Calculated properties

With PBEsol, we obtain for the band of the bend of OH bonded to two Zn (one mode per cell) at the reacting site before the step O-H* + TiCl4 → O-TiCl3* + HCl on amorphous InGaZnO4 with 6.9 OH per nm² (1.2 nm² cell) (remark: not checked against measurements; one small patch, and a learned potential made the glass; rough, from few k-points) an infrared intensity (per cell, summed over both in-plane directions) of 160 km/mol. With rev-vdW-DF2, we obtain for the band of the umbrella of CH3 bonded to Ru and Si (2 modes per cell) at the reacting site after the step SiHMe3 → SiMe3* + H* on adsorbate-free Ru(0001) (in-plane cell area of 1.0 nm²) (remark: not checked against measurements; the product may have lower forms) an infrared intensity (per cell, field normal to the surface) of 1.7 km/mol. With PBEsol, we obtain for the band of the rock of CH3 bonded to C (mixed with the C-C stretch of CH2 bonded to C and Si; wag of CH2 bonded to C and Si; one mode per cell) at the reacting site after the step O-H* + Si(nPr)Cl3 → O-Si(nPr)Cl2* + HCl on amorphous SiO2 with 4.1 OH per nm² (1.5 nm² cell) (remark: not checked against measurements; one small patch, and a learned potential made the glass; the product may have lower forms; rough, from few k-points) an infrared intensity (per cell, summed over both in-plane directions) of 33 km/mol. Calculations on the band of the Ge-Cl stretch of Cl bonded to Ge (one mode per cell) at the reacting site before the step Cl* + H* → HCl(g) (at two neighbouring top atoms (Ge-Cl and Ge-H)) on otherwise H-passivated (111) surface of Si (in-plane cell area of 1.2 nm²) with PBEsol (remark: not checked against measurements) yield an infrared intensity (per cell, field normal to the surface) of 13 km/mol. Calculations on the band of the O-H stretch of hydrogen-bonded OH bonded to two Al (the lower in wavenumber of 2 such; one mode per cell) at the reacting site after the step O-H* + O-HfCl3* → (O)2HfCl2* + HCl (earlier: HfCl4 binds at O-H and loses Cl as HCl) on hydroxylated α-Al2O3(0001) surface with 15.3 bridging OH groups per nm² (in-plane cell area of 1.4 nm²) with PBEsol (remark: not checked against measurements; the product may have lower forms) yield an infrared intensity (per cell, field normal to the surface) of 130 km/mol. With PBEsol, we obtain for the band of the antisymmetric C-H stretch of CH2 bonded to two C (mixed with the antisymmetric C-H stretch of CH2 bonded to C and Si; one mode per cell) at the reacting site after the step O-H* + Si(nPr)Cl3 → O-Si(nPr)Cl2* + HCl on hydroxylated monoclinic HfO2(-111), with 2.3 terminal OH and 2.3 bridging OH per nm² (1.3 nm² cell) (remark: not checked against measurements; the product may have lower forms) an infrared intensity (per cell, field normal to the surface) of 0.1 km/mol. With PBEsol, we obtain for the band of the antisymmetric N-H stretch of weakly hydrogen-bonded NH2 bonded to Hf and Si (the higher in wavenumber of 2 such; one mode per cell) at the reacting site before the step N-HfCl(NH2)2* + NH3 → N-Hf(NH2)3* + HCl (earlier: HfCl4 binds at N-H and loses Cl as HCl, then NH3 replaces the grafted group's Cl with NH2, releasing HCl (twice)) on β-Si3N4(0001) with 6.0 NH2/nm² and 6.0 NH/nm² (in-plane cell area of 1.5 nm²) (remark: not checked against measurements) an infrared intensity (per cell, field normal to the surface) of 10 km/mol. With PBEsol, we obtain for the band of the rock of CH3 bonded to three Mo (the higher in wavenumber of 2 such; one mode per cell) at the reacting site after the step InMe3 → InMe2* + Me* on adsorbate-free Mo(110) (in-plane cell area of 1.1 nm²) (remark: not checked against measurements; the product may have lower forms) an infrared intensity (per cell, field normal to the surface) of 0.0 km/mol. Calculations on the band of the antisymmetric Sn-O stretch of O bonded to Hf and three Sn (the higher in wavenumber of 2 such; one mode per cell) at the reacting site after the step HfCl4 → HfCl3* + Cl* on clean SnO2(110) (rutile) (in-plane cell area of 1.3 nm²) with r2SCAN+rVV10 (remark: not checked against measurements; the product may have lower forms; less sure, as it couples to atoms that were held) yield an infrared intensity (per cell, field normal to the surface) of 26 km/mol. Calculations on the band of the antisymmetric Mo-O stretch of O bonded to Mo (one mode per cell) at the reacting site after the step O-H* + MoO2Cl2 → O-MoO2Cl* + HCl on Si0.5Ge0.5(100) with every dimer's Si capped by OH and its Ge by H, the OH groups on alternate sides of the row (in-plane cell area of 1.2 nm²) with PBEsol (remark: not checked against measurements; one random arrangement of the alloy; the product may have lower forms; rough, from few k-points) yield an infrared intensity (per cell, summed over both in-plane directions) of 270 km/mol.